DFT results

Calculations on Cs1 K3 Rb2 S2 Se3 Te1 in P1, #1 with vdW-DF3-opt1 yield a formation energy of -0.99 eV per atom.
Calculations on Ca3 P2 Sr1 in R-3m, #166 with HSE06+D3(BJ) yield a formation energy of -0.93 eV per atom.
Calculations on Co4 Fe1 Ti3 in Im-3m, #229 with SevenNet-l3i5 (machine-learned potential) yield a formation energy of -0.37 eV per atom.
Calculations on Ca1 Cu1 Ga2 Ge1 in I4mm, #107 with MACE-MPA-0 (machine-learned potential) yield a formation energy of -0.41 eV per atom.
With SOGGA, we obtain for Sc3 Zr1 in Pm-3m, #221 a formation energy of 0.04 eV per atom.
With GGA-PBEsol, we obtain for Pb2GeSi7 in Imm2 a formation energy of 0.24 eV per atom.
Calculations on Cd1 Ir1 Rh1 Ti1 in F-43m, #216 with r²SCAN yield a formation energy of -0.55 eV per atom.
Calculations on Hg5 Pb3 S6 Se2 in P3m1, #156 with r²SCAN+rVV10+SOC yield a formation energy of -0.29 eV per atom.